Computed values

We ran rev-vdW-DF2 on SiHCl2_ads → SiHCl_ads + Cl_ads on silicon-terminated CoSi2(111) and found that its d_TS(Cl-Si), breaking bond is 2.71 Å, its imaginary frequency of the transition state (magnitude, rigid slab) is 71 cm^-1, its net Bader charge on the adsorbate in the activated complex is -0.41 e and its change in forward activation energy on including zero-point energy is -0.02 eV.